* YRu2Si2 (space group I4/mmm), Ca substituting for Y, 1 in 5: r2SCAN+SOC (remark: doubtful: it includes the strain energy of another functional's geometry) ΔE_sub 1.1 eV
* 2H-WSSe, Br_Se defect, 1 out of 8: PBE+D3(BJ) ΔE_sub 1.4 eV
* Al₅BN₆ (space group #146), Si_B defect, 1 out of 4: PBE+D3 (remark: doubtful: it includes the strain energy of another functional's geometry) ΔE_sub 1.3 eV
* NbWS₂Se₂ (space group #187), Ta_Nb defect, 1 out of 4: PBE+D3(BJ) ΔE_sub 0.2 eV
* InPbTe₂ (space group #166), Sb_In defect, 1 out of 7: DFT-PBE ΔE_sub 0.4 eV
* BiSbSeTe2 (space group R3m), As substituting for Se, 1 in 7: PBE+D3(BJ) ΔE_sub 1.2 eV
* W₃MoSSe₇ (space group #156), Bi_W defect (site 3 of 3), 1 out of 9: DFT-PBE (remark: doubtful: it includes the strain energy of another functional's geometry) ΔE_sub 4.7 eV
* Sc₂GaAlO₆ (space group #146), Sn_Al defect, 1 out of 4: PET-OMat-S+D3(BJ) (machine-learned potential) ΔE_sub 4.4 eV